Simulation summary

PET-OMat-S (machine-learned potential) run on Pt2IBr3 (P1) finished: polycrystalline transverse sound velocity = 0.661 km s⁻¹, θ_D^el = 66.20 K